Computed values

A C atom (bonded to H, 2 C and Y; one of 15 alike) of intact adsorbed YCp3 on α-cristobalite SiO2(101) with 4.9 single silanols per nm² (coverage 0.61 per nm²) was studied in HSE06 ΔSCF on r²SCAN+rVV10 geometries (remark: not checked against measurements), where its core-level C 1s binding-energy shift (relative to C bonded to H, 2 C and Y in gaseous YCp3) equals -0.54 eV.